We ran HSE06 on an N dangling bond (backed by three Ga) with Se in place of the N near the interface of HfO2 on GaN(0001) (1.2 Å into the GaN from interface 2, the N face, (000-1), of GaN against HfO2) (remark: one site in one model; not checked against measurements) and found that its passivation reaction energy (negative if exothermic) exchanging atoms with trigonal Se and N2 molecules (Fermi level at mid-gap of GaN) is -0.15 eV.